Simulation summary

formula, space group, case, method, remark, result
"initially bare amorphous InGaZnO4, after replacing 6.0 O per nm² by 2 Cl each", -, "reaction O(surface) + Cl2(g) → 2 Cl(surface) + 1/2 O2(g), 1.16 nm² cell", RPBE//r2SCAN+rVV10, "not checked against measurements; a rebuilt layer, which a real surface needn't reach; one patch of a glass that a learned potential made", mean reaction energy (from zero up to this coverage) -0.96 eV
"SiOCH model surface of methylated a-SiO2 (2.8 Si-CH3/nm², 1.4 OH/nm²)", -, "reaction O-H* + WF6 → O-WF5* + HF, supercell area of 1.45 nm²", HSE06-D3(BJ)//r2SCAN+rVV10, r2SCAN+rVV10 missed its lab check on barriers; one patch of a glass that a learned potential made; the slab may have a lower form, activation barrier (from the adsorbed state) 1.00 eV; transition-state energy (relative to the separated reactants) 0.43 eV
H2Se on Ru(0001)-(1×1)-H with H in fcc hollow sites, -, 0.99 intact molecules per nm², r2SCAN+rVV10, not checked against measurements, adsorption energy (negative if bound) -0.24 eV
Ni5Al3, Cmmm, "interstitial Ni, with the a axis shorter than b", r2SCAN, not checked against measurements, effective formation energy (stoichiometric crystal at 300 °C) 3.80 eV
unsupported (211) nanosheet comprising 5 cationic layers of antipolar Pbca-ZrO2, -, "Miller indices referred to a 10.1 × 5.3 × 5.1 Å cell, under +1.5% biaxial strain, clean surfaces", one-shot HSE06 on r2SCAN+rVV10 orbitals and geometries, not checked against measurements; the k-mesh can miss a band edge, ionisation energy (mean of both faces) 7.71 eV; electron affinity (mean of both faces) 2.54 eV; theoretical band gap (counting any surface states) 5.17 eV
gaseous aniline, -, -, B2GP-PLYP-D3(BJ)//ωB97X-D3(BJ), -, vertical ionization energy 7.99 eV; adiabatic ionization energy 7.68 eV
amorphous TiO2 with 4.1 OH per 100 Å² of surface, -, "reaction O-H* + Ru(tmm)(CO)3 → O-Ru(CO)3(tmm·H)* (Ru(tmm)(CO)3 = tricarbonyl(trimethylenemethane)ruthenium) at a full inhibitor layer of aniline (bound by aniline + OH* → C6H6N* + H2O; 2.7 per nm²), supercell area of 1.46 nm²", HSE06-D3(BJ)//r2SCAN+rVV10, not checked against measurements; an unconfirmed saddle; one patch of a glass that a learned potential made, "transition-state energy (relative to the separated reactants) 0.77 eV; activation barrier (from the adsorbed state) 1.74 eV; shift of the transition-state energy by the inhibitor (inhibited less uninhibited surface, each at its best site) 0.55 eV"
bare Mo(110), -, "reaction MoO2(acac)2 → C10H13MoO6* + H* (by C-H scission; MoO2(acac)2 = bis(acetylacetonato)dioxomolybdenum) at a full inhibitor layer of butanethiol (bound by BuSH → C4H9S* + ½ H2; 5.9 per nm²), 1.54 nm² cell, gas at 10 Pa", transition-state theory on r2SCAN+rVV10, "not checked against measurements; from a constrained structure, not a true saddle; the inhibitors move aside, over an unknown barrier; with estimated vibrations", Arrhenius activation energy of the reaction from the adsorbed state (250 °C) 4.68 eV; log10 of the prefactor of the reaction from the adsorbed state in s⁻¹ (250 °C) 9.4; log10 of the rate constant of the reaction from the adsorbed state in s⁻¹ (250 °C) -35.6; log10 of the reaction probability per collision (250 °C) -47.4
diamond cubic Si, Fd-3m, "N on Si's site next to Sn on Si's site, charge -1, atom: N with 3 Si at 1.83 to 1.84 Å, part of the defect", HSE06 ΔSCF on r2SCAN geometries, such values missed their lab check; one k-point can split like atoms by about 0.3 eV, core-level N 1s binding-energy shift (relative to N on Si's site at charge -1) -0.11 eV
SiGe (F-43m) with In on 3.7% of the Ge sites (8.7×10²⁰ cm⁻³), -, "ordered alloy, periodic array of neutral dopants, at the undoped r2SCAN lattice, no spin-orbit coupling", r2SCAN, not checked against measurements, number of free holes per dopant 1
clean TiN(100), -, "Cl atom (in Cl3Si; bonded to Si, and to Ti of the surface; one of 2 alike) of reacted SiCl4 (split into Cl3Si (on Ti) and Cl (on Ti)), adsorption density 0.86 nm⁻²", RPBE ΔSCF on r2SCAN+rVV10 geometries, "its lab check passed, but had no case like this; other products may be lower", "core-level Cl 2p3/2 binding energy (from the Fermi level, calibrated to one measured line) 199.71 eV"
clean W(100) surface, -, "one impact of a neutral 15 eV He atom, normally incident, aimed 0.81 Å from a top-layer W atom and 1.67 Å from one 1.5 Å deep, substrate temperature 0 K, depths relative to the highest substrate atom, negative above it", r2SCAN molecular dynamics, "one trajectory, not a mean", kinetic energy of the slab (at 76.4 fs) 0.30 eV
gas-phase dissociation MeNHNH2 → CH3NNH2 + H, -, parent molecule: methylhydrazine, PBE0-D3(BJ)//ωB97X-D3(BJ), not checked against measurements, bond dissociation energy at 0 K 3.13 eV
AlHCp adsorbed on Al/Rh-terminated RhAl(110), -, -, rev-vdW-DF2, "some starts fell apart, so it may be short-lived", shortest bond from adsorbate Al to surface Rh 2.51 Å; shortest bond from adsorbate Al to surface Al 2.59 Å; shortest bond from adsorbate C to surface Al 2.26 Å; shortest bond from adsorbate C to surface Rh 2.27 Å; Al-C bond length within the adsorbate 2.28 Å; longest C-C bond length within the adsorbate 1.51 Å
cubic GaSb, "F-43m, No. 216", "sulfur on an antimony site at a coherent twin boundary (CTB) on (111), rotation twin, q = +1", r2SCAN, not checked against measurements, "segregation energy (on the site nearest the fault plane, negative if bound, from the side of the polar fault on which the guest's energy is lower) -0.010 eV"
alpha-Al2O3, -, "C on the Al site complexed with an interstitial H atom, charge -1, spin 1/2, about C1 symmetry, nucleus: O with 1 C at 1.40 Å and 3 Al at 1.83 to 2.20 Å, 1.4 Å from the atom with the most spin", r2SCAN on HSE06 geometries, this charge is never the stable one; in a test radical the isotropic part was over 25% off the all-electron value, isotropic ¹⁷O hyperfine coupling a -30.8 MHz; axial ¹⁷O hyperfine coupling b (A∥ = a + 2b) -15.3 MHz
HCl-mediated Ga–O bond scission in the Ga2O3 model cluster Ga(OH)2(H2O)-OGa(OH)2(H2O) in water, -, "microsolvated by 3 additional H2O, c(preassociated etchant) = 1 mol/L, entering ligand first adds to the metal center", ωB97M-V/SMD//B3LYP-D4, "this method missed its lab check; the metal has fewer neighbors than in many solids, so may react far more easily than its film; the metal may hold too few waters; ωB97M-V's barriers on metals are below measured ones; forms with a further bridge, which can be much lower, were left out", gas-phase electronic part of the Gibbs energy barrier at 25 °C 62.7 kJ/mol; continuum solvation part of the Gibbs energy barrier at 25 °C -37.8 kJ/mol; zero-point part of the Gibbs energy barrier at 25 °C -0.4 kJ/mol; thermal enthalpy part of the Gibbs energy barrier at 25 °C -2.2 kJ/mol; entropic (-TΔS) part of the Gibbs energy barrier at 25 °C 4.0 kJ/mol
gas-phase reaction AlMe2(OH) → AlMe(OH) + Me, -, -, a collision-limit estimate on ωB97M(2)//PBE0-D3(BJ), not checked against measurements, log10 of an upper bound on the high-pressure rate constant in s⁻¹ (200 °C) -20.8; log10 of an upper bound on the high-pressure rate constant in s⁻¹ (300 °C) -14.0; log10 of an upper bound on the high-pressure rate constant in s⁻¹ (400 °C) -9.3
an adlayer of atomic Br on Sc/Si-terminated ScSi(010) (axes c < a < b), -, 1.16 nm² cell, r2SCAN+rVV10//rev-vdW-DF2, not checked against measurements; the program warned about an electronic state, "mean formation energy per adsorbate (0.9 per nm², against Br2(g)) -3.36 eV; mean formation energy per adsorbate (2.6 per nm², against Br2(g)) -3.29 eV; mean formation energy per adsorbate (3.4 per nm², against Br2(g)) -3.28 eV; mean formation energy per adsorbate (5.2 per nm², against Br2(g)) -3.10 eV; mean formation energy per adsorbate (6.0 per nm², against Br2(g)) -3.01 eV; mean formation energy per adsorbate (6.9 per nm², against Br2(g)) -2.95 eV"
bare noncrystalline HfO2, -, "reaction [C2H6N]* + MoO2Cl2 → Cl* + [C2H6N]MoO2Cl at a full inhibitor layer of (dimethylamino)trimethylsilane (bound by SiMe3(NMe2) → SiC3H9* + C2H6N*; 0.8 per nm²), 1.19 nm² periodic slab, gas held at 10 Pa", transition-state theory on optB88-vdW//r2SCAN+rVV10, "not checked against measurements; from a constrained structure, not a true saddle; one patch of a glass that a learned potential made; with estimated vibrations", Arrhenius activation energy of the reaction from the adsorbed state (400 °C) 1.33 eV; log10 of the rate constant of the reaction from the adsorbed state in s⁻¹ (400 °C) 3.3; log10 of the reaction probability per collision (400 °C) -3.7
amorphous 3:1:1 indium-gallium-zinc oxide, -, "In atom (bonded to 5 O at 2.05 to 2.31 Å) (the lower in coupling of 2 such), quenched sample no. 2, free of defects", LAK on r2SCAN geometries, "such values missed their lab check, which had only other elements; a learned potential made the glass", quadrupole coupling C_Q of ¹¹⁵In -252 MHz
amorphous Si3N4 with 4.3 NH2 and 4.3 NH per 100 Å² of surface, -, "reaction N-H* + HfCpCl3 → N-Hf(C5H5)Cl2* + HCl (HfCpCl3 = trichloro(cyclopentadienyl)hafnium), supercell area of 1.16 nm²", rev-vdW-DF2//r2SCAN+rVV10, r2SCAN+rVV10 missed its lab check on barriers; its edge-sharing tetrahedra may be unusually reactive; one patch of a glass that a learned potential made; the slab has a lower form, activation barrier (from the adsorbed state) 0.78 eV; transition-state energy (relative to the separated reactants) -0.50 eV; largest barrier from a minimum on the path itself 0.92 eV
a-GaZnO (Ga:Zn = 1:2), -, "Zn atom (bonded to 4 O; 2.61 Å from the defect) at interstitial H (charge +1; as a hydroxyl; nearest metals Zn at 2.3 Å, Zn at 2.4 Å, Ga at 2.5 Å, Zn at 2.5 Å and Zn at 2.6 Å)", r2SCAN, "not checked against measurements; a learned potential made the glass; without the cell's charged background, about 0.2 eV higher per unit of positive charge; with the core hole its sign may differ", initial-state Zn 1s binding-energy shift (relative to its element's mean in the defect-free film) -0.13 eV; initial-state Zn 1s binding-energy shift (relative to the same atom without the defect) 0.24 eV
4H-SiC (P63mc) with Bi on 2.08% of the Si sites (1.0×10²¹ cm⁻³), -, "periodic array of neutral dopants, site beside 4 C (quasi-cubic), at the undoped r2SCAN lattice, site symmetry 3m, no spin-orbit coupling", r2SCAN, "not checked against measurements; another form is close in energy, and other methods may prefer it; its carriers are neither clearly free nor bound", share of the conduction band edge on Bi 5.9 %; spin splitting of the conduction band edge (minority minus majority) 0.007 eV
Mg_Mo in free-standing monolayer 2H-MoTe2, -, -, HSE06, "the spin is unsure; may be a broken-symmetry spin state; such sites, shapes and spins missed their lab check", net spin moment (charge -2) 2 μB
2H-AlN, -, "N vacancy, charge -2, spin 1/2, about Cs symmetry, nucleus: Al with 3 N at 1.93 to 1.96 Å, 2.74 Å from the atom with the most spin", r2SCAN on HSE06 geometries, -, quadrupole coupling eQVzz/h of ²⁷Al -8.23 MHz; net spin on the atom (in its Voronoi cell) 0.085 electrons
gas-phase ion-pair formation e⁻ + BBr3(OMe2) → BBr2(OMe2)⁺ + Br⁻ + e⁻, -, -, PBE0-D3(BJ)//ωB97X-D3(BJ), not checked against measurements, thermochemical threshold energy at 0 K 6.14 eV
Ce-doped tetragonal Hf0.5Zr0.5O2 (P42/nmc) with 12.5% of the cation sites substituted, -, "epitaxially strained to the (001) plane of the polar phase at -2% biaxial strain, in its own lowest-energy orientation, single Hf14Zr14Ce4O64 SQS", r2SCAN+rVV10, -, density 8.207 g/cm³; effective polar phonon frequency 194 cm-1
anatase TiO2 with 1 Y for Ti and 1 F for O in 8 formula units, -, "lowest arrangement found, stress-free, space group Cm", r2SCAN+rVV10, not checked against measurements, mean bond length of Ti 1.937 Å; effective coordination number of Ti 5.8; mean bond length of Y 2.220 Å; effective coordination number of Y 5.7
coincidence interface of W(110) with Al-terminated α-Al2O3(0001), -, "commensurate 11:4 interface supercell, rotated 7.1°, Al2O3 strained 3%/-3.4%", r2SCAN, "this method missed its lab check; an idealized interface; the partner is strained, as a thick film wouldn't be", work of adhesion 1.47 J/m²; work of separation (each face keeping its interfacial atoms) 2.32 J/m²
RuAl, Pm-3m, "in uniaxial strain normal to (111), lateral lattice held", r2SCAN, "not checked against measurements; run without spin, though a magnetic state lies lower at the highest stress; in r2SCAN an instability sets in before the peak", ideal strength in uniaxial strain (first peak of the true stress) 33.4 GPa; engineering tensile strain at the peak stress 30 %; ratio of the ideal strength to the longitudinal modulus 0.083
Ruddlesden-Popper Sr3Ti2O7 with 2 Hf for Ti in 2 formula units, -, "lowest arrangement found, stress-free, space group Cc", DD-PBE0 on r2SCAN+rVV10 geometries, not checked against measurements, theoretical band gap 4.11 eV